Computed values

rearranged form of amorphous InGaZnO4 with OH, then modified (added HF: 5.2 per nm²), recoil ejection of F from the surface, kick along the outward normal to the F atom, which has 1 F-Zn bond to the surface and lies 0.69 Å below the highest atom, 1.16 nm² cell at 0 K, one trajectory after a recoil of 6.383 eV; r²SCAN molecular dynamics (remark: the fragment may still share charge with the slab where its flight was stopped; a learned potential made the glass); atomic-sphere-projected spin magnetic moment of the fluorine at 6.78 fs into the trajectory 0.00 μB; atomic-sphere-projected spin magnetic moment of the fluorine at 13.95 fs into the trajectory 0.00 μB; atomic-sphere-projected spin magnetic moment of the fluorine at 20.32 fs into the trajectory 0.00 μB; atomic-sphere-projected spin magnetic moment of the fluorine at 28.45 fs into the trajectory 0.00 μB; atomic-sphere-projected spin magnetic moment of the fluorine at 37.25 fs into the trajectory 0.00 μB; atomic-sphere-projected spin magnetic moment of the fluorine at 46.25 fs into the trajectory 0.21 μB